At the r2SCAN meta-GGA level, a neutral La-site vacancy (VLa) (next to 6 Ag and 1 Pd) in La4PdAg3 (space group Pmm2, no. 25) (32-atom cell) shows an average outward movement of the atoms coordinating the defect site of 0.053 Å and a largest displacement of a host atom of 0.302 Å.